Calculated properties

We ran DFT-PBEsol on NbMo2Pt (P4/mmm) and found that its resistivity times mean free path, ρλ (mean over directions) is 5.454 10⁻¹⁶ Ω m², its resistivity times mean free path, ρλ (in the basal plane) is 5.701 10⁻¹⁶ Ω m², its resistivity times mean free path, ρλ (along c) is 5.018 10⁻¹⁶ Ω m² and its Poisson's ratio (Hill average) is 0.366. When PdNiCuGa (I-4m2) is calculated with TPSS, the density of states within about 0.2 eV of the Fermi level is 0.292 states/eV per atom and the mean Fermi velocity is 8.121 10⁵ m/s. When TaNbMo3 (R3m) is calculated with DFT-PBEsol, the bulk modulus is 246 GPa. When orthorhombic Cl$_{3}$Na$_{2}$Tl (Immm, no. 71) is calculated with r2SCAN+SOC, the formation energy is -1.7 eV/atom.